Task: estimate the r²SCAN+rVV10 result for the (110) surface of lanthanum diantimonide (space group I4/mmm, No. 139).
Answer: surface formation energy 0.72 J m-2

Task: estimate the r²SCAN+rVV10 result for the (001) surface of HfVGe (hafnium vanadium germanide) (space group I4/mmm, No. 139).
Answer: surface formation energy 2.25 J m-2

Task: estimate the r²SCAN+rVV10 result for the (001) surface of indium(III) chloride (space group C2/m, No. 12).
Answer: surface formation energy 0.09 J m-2

Task: estimate the r²SCAN+rVV10 result for the (001) surface of Lu₂HgS₄ (lutetium mercury sulfide) (space group P-1, No. 2) (alternate slab termination).
Answer: surface formation energy 1.89 J m-2

Q: What does r2SCAN give for the (110) surface of face-centered cubic lead?
A: The surface formation energy is 0.32 J m-2.
When Pb (fcc, Fm-3m) is measured, the mean surface energy is 0.61 J/m² (value for 0 K).

Task: estimate the r²SCAN+rVV10 result for the (001) surface of ScSeCl (space group Pmmn, No. 59).
Answer: surface formation energy 0.12 J m-2

Q: What does r2SCAN give for the (001) surface of Ir-Ga-Sn compound Ir₅Ga₄Sn (space group P4/mmm, No. 123)?
A: The surface formation energy is 0.44 J m-2.

Q: What does r²SCAN+rVV10 give for the (001) surface of Hf₂Sb (hafnium antimonide) (space group C2/m, No. 12)?
A: The surface formation energy is 1.06 J m-2.